Computed values

unimolecular decomposition of SiHClI2(g) to SiHI2(g) and Cl(g) / ωB97M-V//ωB97X-D3(BJ) (remark: not checked against measurements) / bond dissociation energy (BDE) at 0 K: 4.53 eV
the gas-phase dissociation Rh(NMe2)3 → Rh(NMe2)2 + NMe2 / r2SCAN-D4//ωB97X-D3(BJ) (remark: not checked against measurements) / bond dissociation energy (BDE) at 0 K: 2.55 eV
unimolecular decomposition of HOF(g) to OF(g) and H(g) / B2GP-PLYP-D3(BJ)//ωB97X-D3(BJ) (remark: not checked against measurements) / bond dissociation energy (BDE) at 0 K: 4.09 eV
gas-phase dissociation Cu(nacnac)(CO) → Cu(nacnac) + CO, nacnac: N,N'-dimethyl-2,4-pentanediiminato / r2SCAN-D4//ωB97X-D3(BJ) (remark: not checked against measurements) / bond dissociation energy (BDE) at 0 K: 1.84 eV
gas-phase dissociation SnMe3F → SnMe2F + CH3 / r2SCAN-D4//ωB97X-D3(BJ) (remark: not checked against measurements) / bond dissociation energy (BDE) at 0 K: 2.67 eV
gas-phase dissociation GeH3(NEtMe) → GeH2(NEtMe) + H / CCSD(T)//ωB97X-D3(BJ) (remark: not checked against measurements) / bond dissociation energy (BDE) at 0 K: 3.40 eV
the gas-phase dissociation P(CF3)3 → P(CF3)2 + CF3 / B2GP-PLYP-D3(BJ)//ωB97X-D3(BJ) (remark: not checked against measurements) / bond dissociation energy (BDE) at 0 K: 2.83 eV
gas-phase dissociation Cu(hfac)(vtms) → Cu(vtms) + hfac, hfac: hexafluoroacetylacetonato, vtms: vinyltrimethylsilane / PBE0-D3(BJ)//ωB97X-D3(BJ) (remark: not checked against measurements) / bond dissociation energy (BDE) at 0 K: 5.10 eV